{"formula": "GeSeTe", "case": "2D form, +0.5% in-plane biaxial strain", "xc": "MS2", "remark": "doubtful", "workfunction [eV]": 5.20}